First-principles data

Task: estimate the PBEsol on r2SCAN geometries result for the model's 35 N atoms bonded to six Ta in the electrode in a stack of TaN(001)/m-HfO₂(001)/TaN(001) MIM structure (remark: atoms' shifts narrowly missed their lab check; one small model of the interface; the stack has a lower, rebuilt form).
Answer: mean initial-state N 1s binding energy shift relative to the electrode-interior average 0.19 eV, lowest N 1s binding energy shift without final-state screening, with zero at the mean line in the electrode interior -0.32 eV and maximum N 1s initial-state CLS with respect to the average line position in the electrode interior 0.55 eV